Q: What does optB88-vdW//r²SCAN+rVV10 give for the reaction N-H* + TiCl4 → N-TiCl3* + HCl at a full inhibitor layer of acetylacetone (enol) (bound by Hacac + NH2* → C5H7O2* + NH3; 3.4 per nm²), less one molecule per cell, on amorphous Si3N4 with 4.3 NH2 and 4.3 NH per 100 Å² of surface (1.16 nm² cell) (remark: not checked against measurements; its edge-sharing tetrahedra may be unusually reactive; one patch of a glass that a learned potential made; the slab has a lower form)?
A: The ETS − E(separated reactants) is 0.92 eV, the energy barrier with respect to the adsorbed state is 2.06 eV, the reaction energy with the products still adsorbed, referenced to the separated reactants is 0.78 eV and the ΔEr for non-interacting reactants going to non-interacting products is 0.48 eV.

Task: estimate the rev-vdW-DF2//r²SCAN+rVV10 result for the reaction RuCp2 → C10H9Ru* + H* (by C-H scission, with the H going to the surface's N; RuCp2 = bis(cyclopentadienyl)ruthenium) at a full inhibitor layer of aniline (bound by aniline → C6H6N* + ½ H2; 4.5 per nm²), less one molecule per cell, on bare TiN(100) (1.78 nm² cell) (remark: not checked against measurements).
Answer: ETS − E(separated reactants) 1.38 eV, energy barrier with respect to the adsorbed state 2.52 eV, shift of the transition-state energy by the inhibitor, inhibited less uninhibited surface, each at its best site 0.97 eV and reaction energy with the products still adsorbed, referenced to the separated reactants 1.27 eV

Q: What does r²SCAN+rVV10 give for the reaction Mo(CO)6 → Mo(CO)5* + CO at a full inhibitor layer of isopropanol (bound by iPrOH + OH* → C3H7O* + H2O; 3.6 per nm²) on amorphous Al2O3 surface with an OH density of 7.2 nm⁻² (1.11 nm² cell) (remark: not checked against measurements; a surface atom is drawn up, over an unknown barrier; from a constrained structure, not a true saddle; one patch of a glass that a learned potential made; the slab has a lower form)?
A: The ETS − E(separated reactants) is 3.89 eV and the energy barrier with respect to the adsorbed state is 4.39 eV.

Q: What does r²SCAN+rVV10 give for the reaction Mo(C6H6)2 → C12H11Mo* + H* (by C-H scission) at a full inhibitor layer of butanethiol (bound by BuSH → C4H9S* + ½ H2; 5.9 per nm²) on bare Mo(110) surface (1.54 nm² cell) (remark: not checked against measurements; a structure isn't fully relaxed; from a constrained structure, not a true saddle; the inhibitors move aside, over an unknown barrier)?
A: The ETS − E(separated reactants) is 6.38 eV and the shift of the transition-state energy by the inhibitor, inhibited less uninhibited surface, each at its best site is 9.74 eV.

Q: What does rev-vdW-DF2//r²SCAN+rVV10 give for the reaction Ru(EtCp)2 → C14H17Ru* + H* (by C-H scission; Ru(EtCp)2 = bis(ethylcyclopentadienyl)ruthenium) at a full inhibitor layer of 3-hexyne (bound by hexyne → C6H9* + ½ H2; 2.7 per nm²) on bare Cu(111) surface (1.48 nm² cell) (remark: not checked against measurements; an unconfirmed saddle; the inhibitors move aside, over an unknown barrier)?
A: The ETS − E(separated reactants) is 1.32 eV, the energy barrier with respect to the adsorbed state is 1.88 eV and the shift of the transition-state energy by the inhibitor, inhibited less uninhibited surface, each at its best site is 0.98 eV.

Q: What does HSE06-D3(BJ)//r²SCAN+rVV10 give for the reaction O-[C3H9Si]* + HfCl4 → O-HfCl3* + [C3H9Si]Cl at a full inhibitor layer of (dimethylamino)trimethylsilane (bound by SiMe3(NMe2) + H* → SiC3H9* + C2H7N; 3.0 per nm²), less one molecule per cell, on hydroxylated monoclinic ZrO2(-111) with 4.5 bridging OH nm⁻² (1.33 nm² cell) (remark: not checked against measurements)?
A: The ETS − E(separated reactants) is -1.22 eV, the energy barrier with respect to the adsorbed state is 1.34 eV, the reaction energy with the products still adsorbed, referenced to the separated reactants is -2.75 eV and the ΔEr for non-interacting reactants going to non-interacting products is -1.73 eV.

Q: What does HSE06-D3(BJ)//r²SCAN+rVV10 give for the reaction [C4H12NSi]* + Mo(cht)(CO)3 → [C4H12NSi]Mo(cht)(CO)2* + CO (Mo(cht)(CO)3 = tricarbonyl(cycloheptatriene)molybdenum) at a full inhibitor layer of bis(dimethylamino)dimethylsilane (bound by SiMe2(NMe2)2 + H* → SiC4H12N* + C2H7N; 2.1 per nm²), less one molecule per cell, on amorphous SiO2 surface with an OH density of 4.1 nm⁻² (1.45 nm² cell) (remark: not checked against measurements; a lower path may exist; from a constrained structure, not a true saddle; one patch of a glass that a learned potential made; the constraint may raise the top; the reference layer relaxed to a lower form; the slab has a lower form)?
A: The ETS − E(separated reactants) is 1.23 eV and the energy barrier with respect to the adsorbed state is 2.09 eV.

Task: estimate the r²SCAN+rVV10 result for the reaction Ru(dmbd)(CO)3 → Ru(dmbd)(CO)3* (between the inhibitors; Ru(dmbd)(CO)3 = tricarbonyl(2,3-dimethylbutadiene)ruthenium) at a full inhibitor layer of aniline (bound by aniline → C6H6N* + ½ H2; 1.9 per nm²) on bare Ru(0001) surface (1.57 nm² cell) (remark: not checked against measurements; the top may be a constrained point on the way into the layer).
Answer: ETS − E(separated reactants) -0.55 eV and energy barrier with respect to the adsorbed state 0.34 eV

Task: estimate the HSE06-D3(BJ)//r²SCAN+rVV10 result for the reaction Mo(C6H6)2 → Mo(C6H6)* + C6H6 on H-terminated Si(100)-(2×1), one H per surface dimer atom (1.18 nm² cell) (remark: r2SCAN+rVV10 missed its lab check on barriers; a lower path may exist; a structure isn't fully relaxed; other bonds change too; the saddle covers only part of the step).
Answer: ETS − E(separated reactants) 1.12 eV

Task: estimate the rev-vdW-DF2//r²SCAN+rVV10 result for the reaction O-H* + HfCpCl3 → O-Hf(C5H5)Cl2* + HCl (HfCpCl3 = trichloro(cyclopentadienyl)hafnium) at a full inhibitor layer of (dimethylamino)trimethylsilane (bound by SiMe3(NMe2) + H* → SiC3H9* + C2H7N; 2.5 per nm²) on amorphous HfO2 with 6.7 OH per nm² (1.19 nm² cell) (remark: not checked against measurements; from a constrained structure, not a true saddle; one patch of a glass that a learned potential made).
Answer: ETS − E(separated reactants) 0.96 eV, energy barrier with respect to the adsorbed state 1.60 eV and shift of the transition-state energy by the inhibitor, inhibited less uninhibited surface, each at its best site 1.92 eV

Task: estimate the PBE0-D3(BJ) on r²SCAN+rVV10 geometries result for the reaction Si-C + HF → Si-F + H-C of one molecule with one Si-C bond in Si46N32C26H28 model of a-SiCN:H at 21 at% H (at one 2.03 Å bond picked for a low transition state, with the attacked Si bonded to 2 N and 2 C, and the leaving C to 4 Si at angles of 112°, 121° and 131° to the bond) (remark: barely checked against measurements; the glass is a bond-switching model; this glass's gap and easiest reactions may be those of defects; probably about 0.2 eV too low, to judge by coupled cluster on molecules).
Answer: TS energy (relative to the isolated molecule and bare glass) 0.30 eV and reaction barrier measured from the molecule's most stable state beside the bond 0.33 eV

Q: What does r²SCAN+rVV10 give for the reaction [C5H4N]* + Ru(tmm)(CO)3 → [C5H4N]Ru(tmm)(CO)2* + CO (Ru(tmm)(CO)3 = tricarbonyl(trimethylenemethane)ruthenium) at a full inhibitor layer of pyridine (bound by pyridine → C5H4N* + ½ H2; 4.7 per nm²) on bare W(110) surface (1.48 nm² cell) (remark: not checked against measurements; from a constrained structure, not a true saddle; other bonds change too)?
A: The ETS − E(separated reactants) is 2.52 eV and the energy barrier with respect to the adsorbed state is 3.02 eV.

Q: What does HSE06-D3(BJ)//r²SCAN+rVV10 give for the reaction O-[C3H9Si]* + Hf(NMe2)4 → O-Hf(NMe2)3* + [C3H9Si]NMe2 (Hf(NMe2)4 = tetrakis(dimethylamido)hafnium) at a full inhibitor layer of (dimethylamino)trimethylsilane (bound by SiMe3(NMe2) + H* → SiC3H9* + C2H7N; 2.7 per nm²) on amorphous WO3 with 4.1 OH per nm² (a model of tungsten's native oxide) (1.46 nm² cell) (remark: not checked against measurements; a lower path may exist; a surface atom is drawn up, over an unknown barrier; an unconfirmed saddle; one patch of a glass that a learned potential made)?
A: The ETS − E(separated reactants) is 1.31 eV and the energy barrier with respect to the adsorbed state is 2.06 eV.

Task: estimate the rev-vdW-DF2 on r²SCAN+rVV10 geometries result for the reaction Si-N + HF → Si-F + H-N of one molecule with one Si-N bond in a-Si2N2O (at one 1.73 Å bond picked for a low transition state, with the attacked Si bonded to 3 O and 1 N, and the leaving N to 3 Si at angles of 116° and 123° to the bond) (remark: barely checked against measurements; a learned potential made the glass; other bonds change too; probably about 0.2 eV too low, to judge by coupled cluster on molecules; the highest of 2 saddles; the attacked bond doesn't fully break).
Answer: TS energy (relative to the isolated molecule and bare glass) 0.10 eV and reaction barrier measured from the molecule's most stable state beside the bond 0.28 eV

Q: What does PBE0-D3(BJ) on r²SCAN+rVV10 geometries give for the reaction Si-Si + HF → Si-F + H-Si of one molecule with one Si-Si bond in silicon (amorphous, hydrogenated, 10 at.% H, cell formula H12Si108) (at one 2.36 Å bond picked as typical, with the attacked Si bonded to 4 Si, and the leaving Si to 4 Si at angles of 88°, 102° and 111° to the bond) (remark: barely checked against measurements; a learned potential made the glass; some cells of the glass have a lower form; probably about 0.2 eV too low, to judge by coupled cluster on molecules; the highest of 2 saddles)?
A: The TS energy (relative to the isolated molecule and bare glass) is 1.81 eV.

Task: estimate the PBE0-D3(BJ) on r²SCAN+rVV10 geometries result for the reaction Ge-S + HF → Ge-F + H-S of one molecule with one Ge-S bond in a-GeS2 (at one 2.27 Å bond picked as typical, with the attacked Ge bonded to 4 S, and the leaving S to 2 Ge at an angle of 82° to the bond) (remark: barely checked against measurements; a learned potential made the glass; probably about 0.2 eV too low, to judge by coupled cluster on molecules).
Answer: TS energy (relative to the isolated molecule and bare glass) 1.10 eV and reaction barrier measured from the molecule's most stable state beside the bond 1.34 eV